DFT results

crystal, space group, theory, result
L12 trinickel aluminide, -, HSE, average volume per atom 11.1 A^3/atom
tetragonal SmIr2Sn2, No. 139, PBEsol+SOC, mean density of states in a window of roughly ±0.2 eV centred on EF 2.076 states/eV per atom; largest atomic spin magnetic moment 5.422 μ_B; maximum absolute m_orb over all atomic sites 1.811 μ_B